First-principles data

According to r2SCAN, PrMn2Ge2 (I4/mmm, no. 139) has a ρ_calc of 6.83 g cm⁻³, an E_hull (compound itself excluded from the hull) of -118 meV per atom and a DOS at the Fermi level of 0.45 per eV per atom.
According to AMSET without the carriers' screening of phonons (r²SCAN's bands fitted to HSE06's, with spin-orbit coupling), Mg4CdSe5 (P3m1, no. 156) has a Fröhlich scattering fraction for electrons in the impurity-free crystal at 600 K of 93 %, an AMSET n-type PF_best/PF_worst at 600 K and the optimal doping for the best axis of 111.0, an AMSET power factor at 600 K and optimal electron doping along the most favourable axis of 2.7 μW/(cm K²), an electrical conductivity σ calculated with AMSET for 10¹⁹ cm⁻³ electron doping at 600 K of 46 S/cm and an AMSET carrier mobility at an n-type doping level of 10¹⁹ cm⁻³ and T = 600 K of 29 cm²/(V s).
At the r2SCAN level, Sr2Ir2Zn (Immm) (remark: the magnetic order is undecided) shows a highest magnetic moment on any atom of 0.40 μ_B, a Js of 0.07 T, an absolute spin polarisation at the Fermi level of 2 % and an energy change from FM to the most stable non-FM ordering of 1 meV per magnetic atom.
At the r2SCAN level, AgInTeS (I212121) shows a ΔEf of -0.45 eV/atom.
According to G0W0@r²SCAN (with r²SCAN's spin-orbit coupling added), RbNaTa2O6 (P4/mmm, no. 123) has a calculated smallest direct gap from G0W0 with spin-orbit coupling of 4.10 eV and a calculated direct QP gap minus fundamental QP gap (G_0W_0, SOC included) of 0.31 eV.
According to HSE06 with spin-orbit coupling, Ga4Sb3As (P-43m, no. 215) has a momentum-space separation Δk of the Weyl nodes nearest the Fermi energy from HSE06 of 0.00 Å⁻¹ and a log₁₀ of the HSE06 free-electron density n (cm⁻³) at 300 K of 16.4.
At the r2SCAN level, In5P3Te3 (Pc, no. 7) shows a net magnetic moment μ of 0.00 μ_B/atom.
At the r²SCAN+U level, NaV3O7 (Pmn21) shows a volume of 12.5 A^3/atom.